* amorphous 84Al<sub>2</sub>O<sub>3</sub>-16Ta<sub>2</sub>O<sub>5</sub> (mol%): r2SCAN+rVV10 (remark: a learned potential made the glass) density 4.439 g/cm3, elastic modulus (E) 158.717 GPa, mean cationic coordination number ⟨CN⟩ 4.961, mean bond length 1.856 Å, energy of formation -3.188 eV/atom
* amorphous 79.5ZrO<sub>2</sub>-20.5Ta<sub>2</sub>O<sub>5</sub> (mol%): r2SCAN+rVV10 (remark: a learned potential made the glass) density 6.486 g/cm3, elastic modulus (E) 121.936 GPa, mean cationic coordination number ⟨CN⟩ 6.335, mean bond length 2.084 Å, energy of formation -3.425 eV/atom
* Co<sub>72</sub>Hf<sub>15</sub>Al<sub>7</sub>Cr<sub>6</sub> amorphous alloy: r²SCAN (remark: a learned potential made the glass) density 9.70 g/cm3
* amorphous 59.3Al<sub>2</sub>O<sub>3</sub>-17.7Li<sub>2</sub>O-23TiO<sub>2</sub> (mol%): r2SCAN+rVV10 (remark: a learned potential made the glass) density 3.08 g/cm3
* amorphous Si90Zr10 oxynitride with 20% N: r2SCAN+rVV10 (remark: a learned potential made the glass) density 2.73 g/cm3
* a-Ge<sub>31</sub>As<sub>19</sub>Se<sub>50</sub>: r2SCAN+rVV10 (remark: a learned potential made the glass) density 4.53 g/cm3
* amorphous 86GeO<sub>2</sub>-14TiO<sub>2</sub> (mol%): r2SCAN+rVV10 (remark: a learned potential made the glass) density 3.56 g/cm3
* a-As<sub>19</sub>Te<sub>81</sub>: r2SCAN+rVV10 (remark: a learned potential made the glass) density 5.59 g/cm3
* a-Sb<sub>15</sub>Ge<sub>11</sub>Te<sub>74</sub>: r2SCAN+rVV10 (remark: a learned potential made the glass) density 5.670 g/cm3, elastic modulus (E) 20.775 GPa, CN_avg 2.577, mean bond length 2.807 Å, energy of formation 0.050 eV/atom
* a-Sb<sub>32</sub>Te<sub>62</sub>Se<sub>6</sub>: r2SCAN+rVV10 (remark: a learned potential made the glass) density 5.816 g/cm3, elastic modulus (E) 21.166 GPa, CN_avg 2.610, mean bond length 2.869 Å, energy of formation 0.003 eV/atom
* amorphous Sb48Ge13Ga8Te31: r2SCAN+rVV10 (remark: a learned potential made the glass) density 5.823 g/cm3, elastic modulus (E) 29.872 GPa, CN_avg 3.073, mean bond length 2.789 Å, energy of formation 0.028 eV/atom
* amorphous 54Ta<sub>2</sub>O<sub>5</sub>-20.6SiO<sub>2</sub>-20.6TiO<sub>2</sub>-4.8Ga<sub>2</sub>O<sub>3</sub> (mol%): r2SCAN+rVV10 (remark: a learned potential made the glass) density 6.299 g/cm3, elastic modulus (E) 84.804 GPa, mean cationic coordination number ⟨CN⟩ 5.282, mean bond length 1.912 Å, energy of formation -2.990 eV/atom
* amorphous La90Hf10 oxide: r2SCAN+rVV10 (remark: a learned potential made the glass) density 6.528 g/cm3, elastic modulus (E) 80.720 GPa, mean cationic coordination number ⟨CN⟩ 6.342, mean bond length 2.421 Å, energy of formation -3.678 eV/atom
* amorphous 47.1La<sub>2</sub>O<sub>3</sub>-52.9TiO<sub>2</sub> (mol%): r2SCAN+rVV10 (remark: a learned potential made the glass) density 5.56 g/cm3
* Ca<sub>70</sub>Zr<sub>20</sub>Mg<sub>10</sub> amorphous alloy: r²SCAN (remark: a learned potential made the glass; the alloy has partly unmixed) density 2.18 g/cm3
* amorphous 42.9Nb<sub>2</sub>O<sub>5</sub>-27.1TiO<sub>2</sub>-18.6HfO<sub>2</sub>-11.4ZrO<sub>2</sub> (mol%): r2SCAN+rVV10 (remark: a learned potential made the glass) density 5.05 g/cm3
* amorphous 44.4B<sub>2</sub>O<sub>3</sub>-14.3Al<sub>2</sub>O<sub>3</sub>-28.6MgO-12.7SiO<sub>2</sub> (mol%): r2SCAN+rVV10 (remark: a learned potential made the glass) density 2.431 g/cm3, elastic modulus (E) 67.691 GPa, mean cationic coordination number ⟨CN⟩ 3.815, mean bond length 1.651 Å, energy of formation -2.772 eV/atom
* amorphous 19Al<sub>2</sub>O<sub>3</sub>-29.8SiO<sub>2</sub>-27.4TiO<sub>2</sub>-23.8HfO<sub>2</sub> (mol%): r2SCAN+rVV10 (remark: a learned potential made the glass) density 4.389 g/cm3, elastic modulus (E) 110.632 GPa, mean cationic coordination number ⟨CN⟩ 4.882, mean bond length 1.871 Å, energy of formation -3.244 eV/atom
* amorphous 69SiO<sub>2</sub>-17ZrO<sub>2</sub>-14BaO (mol%): r2SCAN+rVV10 (remark: a learned potential made the glass) density 3.283 g/cm3, elastic modulus (E) 60.672 GPa, mean cationic coordination number ⟨CN⟩ 4.768, mean bond length 1.992 Å, energy of formation -3.140 eV/atom
* a-Ge<sub>19</sub>Se<sub>72</sub>S<sub>9</sub>: r2SCAN+rVV10 (remark: a learned potential made the glass) density 4.00 g/cm3
* amorphous Al59Hf41 oxynitride with 18% N: r2SCAN+rVV10 (remark: a learned potential made the glass) density 6.293 g/cm3, elastic modulus (E) 152.950 GPa, mean cationic coordination number ⟨CN⟩ 5.090, mean bond length 1.962 Å, energy of formation -3.045 eV/atom
* a-Ge<sub>22</sub>Te<sub>70</sub>Se<sub>8</sub>: r2SCAN+rVV10 (remark: a learned potential made the glass) density 5.350 g/cm3, elastic modulus (E) 19.697 GPa, CN_avg 2.580, mean bond length 2.678 Å, energy of formation 0.046 eV/atom
* a-As<sub>19</sub>Ge<sub>11</sub>Se<sub>70</sub>: r2SCAN+rVV10 (remark: a learned potential made the glass) density 4.26 g/cm3
* amorphous 74HfO<sub>2</sub>-26SrO (mol%): r2SCAN+rVV10 (remark: a learned potential made the glass) density 8.08 g/cm3
* amorphous Al68Mg23Si9 oxide: r2SCAN+rVV10 (remark: a learned potential made the glass) density 3.066 g/cm3, elastic modulus (E) 136.535 GPa, mean cationic coordination number ⟨CN⟩ 4.502, mean bond length 1.841 Å, energy of formation -3.149 eV/atom
* amorphous Ga60Zn40 oxide: r2SCAN+rVV10 (remark: a learned potential made the glass) density 5.212 g/cm3, elastic modulus (E) 99.594 GPa, mean cationic coordination number ⟨CN⟩ 4.292, mean bond length 1.916 Å, energy of formation -1.846 eV/atom
* amorphous Ta74Si26 oxide: r2SCAN+rVV10 (remark: a learned potential made the glass) density 5.87 g/cm3
* a-Hf<sub>0.5</sub>Zr<sub>0.34</sub>Al<sub>0.16</sub>O<sub>1.326</sub>N<sub>0.396</sub>: r2SCAN+rVV10 (remark: a learned potential made the glass) density 7.466 g/cm3, elastic modulus (E) 155.563 GPa, mean cationic coordination number ⟨CN⟩ 5.898, mean bond length 2.093 Å, energy of formation -3.140 eV/atom
* amorphous Si93Sr7 oxynitride with 90% N: r2SCAN+rVV10 (remark: a learned potential made the glass) density 3.169 g/cm3, elastic modulus (E) 221.105 GPa, mean cationic coordination number ⟨CN⟩ 4.283, mean bond length 1.864 Å, energy of formation -1.284 eV/atom
* a-Co<sub>57</sub>B<sub>34</sub>P<sub>9</sub>: r²SCAN (remark: a learned potential made the glass) density 7.425 g/cm3, CN_avg 11.1, mean bond length 2.297 Å, energy of formation -0.091 eV/atom
* amorphous 69HfO<sub>2</sub>-16ZrO<sub>2</sub>-15MgO (mol%): r2SCAN+rVV10 (remark: a learned potential made the glass) density 8.257 g/cm3, elastic modulus (E) 148.539 GPa, mean cationic coordination number ⟨CN⟩ 6.282, mean bond length 2.102 Å, energy of formation -3.640 eV/atom
* amorphous 54SnO<sub>2</sub>·46ZnO: r2SCAN+rVV10 (remark: a learned potential made the glass) density 6.278 g/cm3, elastic modulus (E) 113.636 GPa, mean cationic coordination number ⟨CN⟩ 5.256, mean bond length 2.040 Å, energy of formation -1.683 eV/atom